Calculated properties

polar o-phase (Pca21) HfO₂ (111) film with 6 layers of metal ions and vacuum on both sides, polar axis c, 1 OH⁻ on the positive face and 1 H⁺ on the negative face, with 2 La for Hf and 1 O vacancy per 45 Å² cell, dopants in the outermost cation layer at the negative face; r2SCAN+rVV10 (remark: this method missed its lab check; includes a lasting rearrangement of the host); segregation energy from the film's middle (negative if favorable): -1.157 eV per La
(001)-oriented monoclinic HfO₂ between (001)-oriented Ti₃AlC electrodes, O atom (bonded to 1 Al at 1.90 Å and 2 Hf at 2.00 to 2.12 Å; 2.7 Å from the defect's centre; 1.9 Å into the monoclinic HfO2(001) from the electrode's outer plane) at a Ti vacancy (in the electrode's outer plane) in a stack; PBEsol ΔSCF on r2SCAN geometries (remark: atoms' shifts narrowly missed their lab check; one small model of the interface; atoms move off their sites; the stack's own moments are left out; the oxide's binding energies are probably too high); core-level O 1s binding energy (from the Fermi level, calibrated to one measured line): 531.36 eV
clean GaSb(110) surface, neutral C atom on Sb's site, 1.58 nm² surface cell; rev-vdW-DF2//r2SCAN+rVV10 (remark: r2SCAN+rVV10 missed its lab check); segregation energy from the sixth atomic layer to the top atomic layer (negative if favourable): 0.44 eV; segregation energy from the sixth atomic layer to the second atomic layer (negative if favourable): -0.21 eV; segregation energy from the sixth atomic layer to the third atomic layer (negative if favourable): 0.10 eV; segregation energy from the sixth atomic layer to the fourth atomic layer (negative if favourable): -0.05 eV
ordered Hf₀.₅Zr₀.₅O₂ [Pc], tantalum replacing hafnium next to carbon replacing oxygen (Ta(Hf)–C(O)), polar orthorhombic phase, Hf and Zr in alternate (001) planes, charge 0, spin 1/2, on the O site with 2 Hf and 1 Zr at a mean 2.11 Å, about C1 symmetry, nucleus: O with 2 Hf at 2.05 to 2.15 Å and 1 Zr at 2.14 Å, 2.72 Å from the atom with the most spin; HSE06 (remark: this charge is never the stable one); net p spin on the atom (in its PAW sphere): 0.030 electrons
In-Ga-O in the amorphous phase (In:Ga at. ratio 1:2), O atom (bonded to 3 Ga; 2.69 Å from the defect) at interstitial H (charge +1; as a hydroxyl; nearest metals Ga at 2.4 Å, Ga at 2.4 Å, Ga at 3.0 Å, Ga at 3.1 Å and In at 3.4 Å); LAK on r2SCAN geometries (remark: such values missed their lab check; a learned potential made the glass; the sign means little, as η is near 1); quadrupole coupling C_Q of ¹⁷O: -4.17 MHz
alpha-gallium(III) nitride, manganese replacing gallium next to indium replacing gallium (Mn(Ga)–In(Ga)), charge +1, spin 3/2, about C1 symmetry, nucleus: Ga with 4 N at 1.93 to 2.00 Å, 3.15 Å from the atom with the most spin; HSE06 (remark: the isotropic part lacks core polarization); principal ⁶⁹Ga hyperfine value (smallest in size): 19.0 MHz; principal ⁶⁹Ga hyperfine value (middle in size): 19.1 MHz; principal ⁶⁹Ga hyperfine value (largest in size): 22.0 MHz
β-Si₃N₄(0001) (6.0 OH/nm², 6.0 NH/nm²), F atom (bonded to Mo; accepting 2 H bonds from N) of intact adsorbed MoF6, adsorbate coverage of 0.67 per nm²; HSE06 ΔSCF on r2SCAN+rVV10 geometries (remark: its lab check passed, but had no case like this; the surface is metastable, as it has a lower form; a bond of the surface opens; less sure, as electrons probably drifted into a level that the hole pulls down); core-level F 1s binding energy (from the vacuum level of the adsorbate-free surface, calibrated to one measured line): 689.67 eV
rocksalt lead sulphide, carbon replacing sulfur (C(S)), growth conditions chosen to minimise the dopant's formation energy, chemical potentials of 0 eV (C) and -1.34 eV (S) referenced to the elements; r2SCAN+rVV10 with HSE06 band edges (remark: not checked against measurements); formation energy with Fermi level at valence band top (charge +2): 4.76 eV; formation energy with Fermi level at valence band top (charge +1): 4.85 eV; formation energy with Fermi level at valence band top (charge -2): 4.80 eV; formation energy with Fermi level in mid gap: 4.00 eV
TaN [P-62m], Ge on Ta's site, the lowest of the inequivalent sites, rich limits set by the pure elements or spontaneous vacancies, ignoring other compounds; optB86b-vdW on r2SCAN geometries (remark: not checked against measurements; may not be converged with the cell's size); solution energy (Ta-rich, Ge from bulk Ge): 3.42 eV; solution energy (N-rich, Ge from bulk Ge): 0.74 eV
CHOH(ads) → HCO(ads) + H(ads) on Al-terminated Ni₂Al₃(101̄1); r2SCAN+rVV10//rev-vdW-DF2 (remark: the same calculation in rev-vdW-DF2 missed its lab check); activation barrier from the adsorbed reactant: 0.71 eV
monoclinic hafnium dioxide [P2₁/c], zirconium replacing hafnium next to tin replacing hafnium (Zr(Hf)–Sn(Hf)), charge -1, spin 1/2, about C1 symmetry, nucleus: O with 2 Hf at 2.01 to 2.10 Å and 1 Sn at 2.07 Å, 2.07 Å from the atom with the most spin; DD-PBE0 on HSE06 geometries (remark: this charge is never the stable one); isotropic ¹⁷O hyperfine coupling a: -63.6 MHz; axial ¹⁷O hyperfine coupling b (A∥ = a + 2b): -9.58 MHz; quadrupole coupling eQVzz/h of ¹⁷O: -2.05 MHz; net spin on the atom (in its Voronoi cell): 0.062 electrons
hydroxylated (101) face of α-cristobalite SiO₂ with 4.9 OH nm⁻² present as single silanols, band of the O-H stretch of weakly hydrogen-bonded OH bonded to Al and Si (one mode per cell) at the reacting site before the step Al-O-H* + Hf(NMe2)4 → Al-O-Hf(NMe2)3* + HNMe2 (earlier: AlMe3 monomer binds at O-H and loses Me as CH4, then H2O replaces the grafted group's Me with OH, releasing CH4 (twice)), cell area 1.6 nm²; r2SCAN+rVV10 (remark: not checked against measurements); infrared intensity (per cell, field normal to the surface): 3.4 km/mol
Al(111) (clean surface), F atom (in F5W; bonded to W; F-W 1.88 Å) of the adsorbed product of the step WF6 → WF5* + F*, adsorbate coverage of 0.91 per nm²; PBEsol ΔSCF on r2SCAN+rVV10 geometries (remark: its lab check passed, but had no case like this; the product may have lower forms); core-level F 1s binding energy (from the Fermi level, calibrated to one measured line): 683.96 eV
the aqueous cleavage of the Si-N bond of Si(NH2)(OH)2-N(SiH3)2 (a cluster model of silicon nitride) by HF with HCl, 3 further explicit waters, etchant at 1 mol/L, its parts already together, associative path; LC-ωPBE-D3(BJ)/SMD//B3LYP-D4 (remark: this method missed its lab check; the change with temperature is unreliable; probably overstates the barrier, as another protonated group would leave first; ωB97M-V's Si-N barriers are far below those from measured etch rates); log10 of the Eyring rate per bond in s⁻¹ (80 °C, 1 mol/L of preassociated etchant): 9.8
Ga on Hf's site near the interface of amorphous HfO2 on amorphous InGaZnO4, 5.9 Å into the amorphous HfO2 from interface 2, at a site bonded to 7 O; HSE06 (remark: one site in one model); net spin moment (charge state 0): 1 μB; length of the Ga atom's shortest bond, to O (charge state 0): 1.854 Å; intrinsic atomic orbital (IAO) charge of the Ga atom (charge state 0): 1.05 e; largest Hirshfeld spin of one atom, on O (charge state 0): 0.57 μB
chlorine-passivated germanium (110) surface, neutral N atom on Ge's site, 1.36 nm² surface cell; r2SCAN+rVV10 (remark: this method missed its lab check; includes the strain of a crowded layer); segregation energy from the sixth atomic layer to the second atomic layer (negative if favourable): -0.78 eV; segregation energy from the sixth atomic layer to the third atomic layer (negative if favourable): -0.24 eV; segregation energy from the sixth atomic layer to the fourth atomic layer (negative if favourable): -0.11 eV; segregation energy from the sixth atomic layer to the top atomic layer, with that site's Cl gone to the gas as ½ Cl2 (negative if favourable): -0.81 eV
tetragonal SrTiO3 [I4/mcm], Zn on Ti's site, net spin 1 μB at charge -1 and 0 μB at charge -2; HSE06 (remark: one charge is never the lowest (negative U); depends on the cell's size; may include a distortion of the host itself; from an extrapolated curve; such barriers missed their lab check, and real ones can be far lower); Marcus capture barrier (electron capture at charge -1): 0.57 eV; classical capture barrier from the configuration-coordinate curves (hole capture at charge -2): 0.16 eV; Marcus capture barrier (hole capture at charge -2): 0.19 eV
amorphous In-Ga-Zn-O (In:Ga:Zn = 2:1:3), O atom (neighbours Zn at 1.94 Å (which has 4 O), In at 2.14 Å (5 O), In at 2.18 Å (6 O), In at 2.32 Å (4 O); 3.45 Å from the defect) at an O vacancy holding one H (charge -1; as H on metal; the missing O was bonded to 2 In and 2 Zn; nearest metals Zn at 1.5 Å, In at 1.7 Å, Zn at 2.1 Å, In at 2.5 Å and In at 3.5 Å); HSE06 on r2SCAN geometries (remark: such values missed their lab check; a learned potential made the glass; it may ionize in a larger cell; metals trap two of the electrons, and in HSE06 such forms are almost never as stable as charge +1; the sign means little, as η is near 1); quadrupole coupling C_Q of ¹⁷O: 1.51 MHz; field-gradient asymmetry η: 0.87
amorphous LaAlO3, reaction La-O + HCl → La-Cl + H-O of one molecule with one La-O bond, at one 2.5 Å bond picked for a low transition state, with the attacked La bonded to 6 O, and the leaving O to 1 Al and 3 La at angles of 91°, 111° and 141° to the bond; PBE0-D3(BJ) on r2SCAN+rVV10 geometries (remark: a learned potential made the glass; the molecule falls apart with no barrier); calculated gap of the cell at Γ (in the product): 6.13 eV
monoclinic gallia, strontium replacing gallium (Sr(Ga)), charge 0, spin 1/2, on the Ga site with 6 O at a mean 2.00 Å, about C1 symmetry, nucleus: Ga with 6 O at 1.93 to 2.09 Å, 2.09 Å from the atom with the most spin; r2SCAN on HSE06 geometries (remark: a lower, rearranged state exists; the sign means little, as η is near 1); quadrupole coupling eQVzz/h of ⁶⁹Ga: -14.0 MHz
the aqueous equilibrium [Ge(OH)5]⁻ + C3H6O3 ⇌ [Ge(C3H4O3)(OH)3]⁻ + 2 H2O, ligand, in any protonation state: L-lactate; DLPNO-CCSD(T)/CBS//B3LYP-D4 plus ωB97M-V/SMD solvation with no outer waters (remark: not checked against measurements, and ωB97M-V/SMD's mean absolute error on binding constants is 9.3 log units); log10 of the equilibrium constant at 25 °C: 12.3
the reaction RuF5(g) + 5/6 Al(CH3)3(g) → Ru(s) + 5/6 AlF3(g) + 5/2 CH3F(g); ωB97M-V with measured sublimation enthalpies (remark: this method missed its lab check); reaction enthalpy at 298 K: -7.63 eV
Pt (platinum) [Fm3̄m], interstitial argon atom (Arᵢ), Ar occupying the site of a dislodged Pt atom, at 1 bar Ar partial pressure, if no compound precipitates; r2SCAN+rVV10 on rescaled r2SCAN geometries (remark: not checked against measurements; run without spin, though r2SCAN would give the crystal moments; the small cell strains the interstitial, raising its energy); log10 of the solubility in Ar atoms per host atom (100 °C): -150.9; log10 of the solubility in Ar atoms per host atom (400 °C): -86.3; log10 of the solubility in Ar atoms per host atom (800 °C): -56.3
otherwise clean GaAs(111)A-2x2, reaction Cl* → Cl(g) (desorption of a radical) at a surface Ga atom, next to an unterminated As atom, 1.66 nm² supercell; r2SCAN+rVV10 (remark: not checked against measurements); desorption energy: 3.02 eV
wurtzite AlN [P63mc], Ca on Al's site next to Sc on Al's site, charge 0, spin 1/2, about C1 symmetry, nucleus: Sc with 5 N at 2.01 to 2.88 Å, part of the defect, 4.0 Å from the atom with the most spin; r2SCAN on HSE06 geometries; net spin on the atom (in its Voronoi cell): 0.001 electrons
aqueous cleavage of the Ge-Si bond of GeH2-Si on an edge of a ten-atom cage cut from silicon and capped with H, as on a (100) face, with Si elsewhere (a cluster model of SiGe) by OH⁻, 3 additional explicit water molecules, 1 M etchant, direct pathway without adduct formation; ωB97M-V/C-PCM//B3LYP-D4 (remark: this method missed its lab check); Gibbs energy of the reactant complex relative to the separated reactants (25 °C): 41.2 kJ/mol; Gibbs energy of the intermediate relative to the separated reactants (with the bond broken and a new group on the center, 25 °C): 77.1 kJ/mol; Gibbs energy of the second transition state relative to the separated reactants (H transfer, 25 °C): 111.0 kJ/mol; Gibbs energy of the product complex relative to the separated reactants (25 °C): 50.3 kJ/mol
MoSi₂ (moly disilicide) [I4/mmm], indium replacing silicon (In(Si)), element-rich limits at μ_i = μ_i(pure element) or where a vacancy formation energy reaches zero, other compounds neglected; PBEsol on r2SCAN geometries (remark: not checked against measurements; may not be converged with the cell's size); solution energy (Mo-rich, In from bulk In): 1.46 eV; solution energy (Si-rich, In from bulk In): 2.36 eV
CH3CH2O adsorbed on Mo(110) precovered with 2.9 (CH3)3CN per nm², 1.75 nm² cell; r2SCAN+rVV10//rev-vdW-DF2 (remark: the same calculation in rev-vdW-DF2 missed its lab check on clean surfaces); formation energy (against CH4(g), H2O(g) and H2(g)): 0.27 eV
gas-phase protolysis Rh(EtCp)(chd) + HCl → Rh(chd)Cl + EtCpH, EtCpH: 1-ethylcyclopentadiene, chd: 1,3-cyclohexadiene; ωB97X-D3(BJ); activation entropy at 298 K and 1 bar (from separated reactants, singlet path): -148.2 J/(mol K); zero-point contribution to the activation enthalpy (from separated reactants, singlet path): 4.0 kJ/mol
fluorinated wurtzite ZnO (101̄0) surface with an F coverage of 11.9 nm⁻², ligand transfer F* + SiBr(CH3)3 → Br* + SiF(CH3)3, which hands Br to a top Zn atom (originally bonded to 4 F and 1 O), 1.34 nm² surface cell; r2SCAN+rVV10 (remark: the surface is metastable, as it has a lower form); Bader charge of the reacting Zn atom at the transition state: 1.40 e; Bader charge of the reacting F atom at the transition state: -0.84 e; Bader charge of the reacting Si atom at the transition state: 2.88 e; Bader charge of the reacting Br atom at the transition state: -0.57 e
RuTi [Pm3̄m], vacancy-mediated potassium diffusion, substituting for Ru, as a complex with a vacant Ru site; r2SCAN; Bader charge of K (in the lowest state): 0.38 e; magnetic moment of K (in the lowest state): 0 μB; relaxation volume (in the lowest state): 7.3 Å³; shortest K-Ti distance (in the lowest state): 2.45 Å
amorphous Ga-Zn oxide (Ga:Zn = 1:2), O atom (neighbours Ga at 1.81 Å (which has 3 O), Ga at 1.85 Å (4 O), Zn at 1.92 Å (3 O); 2.54 Å from the defect) at an O vacancy (charge 0; the missing O was bonded to 3 Ga and 1 Zn; nearest metals Ga at 1.6 Å, Ga at 1.7 Å, Ga at 2.1 Å, Zn at 2.4 Å and Ga at 3.1 Å), 1 eV broadening, energy scale calibrated to ZnO's measured peak; r2SCAN with a full core hole (remark: such values missed their lab check; a learned potential made the glass); onset of the O K-edge absorption (where the cross-section reaches 0.25 Mb): 532.43 eV; centroid of the O K-edge absorption (over 528 to 548 eV): 539.09 eV; peak energy of the O K-edge absorption (1st of 4 peaks): 534.7 eV; peak energy of the O K-edge absorption (2nd of 4 peaks): 536.8 eV; peak energy of the O K-edge absorption (3rd of 4 peaks): 542.8 eV; peak energy of the O K-edge absorption (4th of 4 peaks): 546.2 eV